DFT results

With DFT-PBE, we obtain for ScGaAl2N4 (space group Cm) (+2.4% biaxial strain in the (010) plane) a lowest optical phonon frequency at Γ (imaginary shown as negative) of 167.5 cm-1, a mean high-frequency relative permittivity of 5.671 and a long-wavelength refractive index n∞ averaged over polarisation directions of 2.381.
Calculations on HgSeTe2Zn2 (space group P3m1, #156) with AM05 (remark: doubtful: it includes the strain energy of another functional's geometry) yield a formation energy of -0.4 eV per atom.
Calculations on BiSb3SeTe5 (space group Cm) (-3% biaxial strain in the (001) plane) with r2SCAN+D3(BJ) yield a longest Te bond length in the first coordination shell of 3.218 angstrom and an ε⊥ (normal to the (001) plane) of 3.224 %.
Calculations on InGa4N5 (space group R3m) with PET-OMat-S (machine-learned potential) (remark: without LO-TO splitting) yield an ω_max(Γ) of 688 cm-1.
Calculations on Pb2ScVO6 (space group Amm2) with HSEsol yield a calculated VBM–CBM gap of 3.0 eV.
With DFT-PBEsol, we obtain for FeMnPd6 (space group Fm-3m, #225) ((001) in-plane biaxial strain of +3%) a near-Fermi-level density of states (DOS, window half-width ≈ 0.2 eV) of 0.759 states/eV per atom, a highest spin moment of any atom of 3.877 μB, an E_strain of 13.61 meV atom⁻¹ and a mean in-plane stress σ∥ (positive = tensile) of 4.888 GPa.
With DFT (LDA), we obtain for OsCo (space group Pm-3m) (remark: doubtful: it includes the strain energy of another functional's geometry) a formation energy of 0.4 eV per atom.
With DFT-r2SCAN, we obtain for Al5Lu3O14V (space group P321, #150) a highest spin moment of any atom of 1.000 μB.
Calculations on a nanosheet of AsIIr (in-plane εxx = εyy = -1.5%) with DFT-PBE yield a near-Fermi-level density of states (DOS, window half-width ≈ 0.2 eV) of 0.818 states/eV per atom.
With DFT-PBE, we obtain for In3GaAlN5 (space group Cm) a volume per atom of 14 Å³/atom.
Calculations on LiGaHf2O6 (space group Pmm2) (on the lattice of LiInHf2O6) with PW91 (remark: doubtful) yield a hole effective mass (harmonic mean over directions) of 5.334 mₑ.
With DFT-PBE, we obtain for ordered In0.5Sc0.5N (space group P3m1, #156) (remark: without LO-TO splitting) an ω_max(Γ) of 548 cm-1.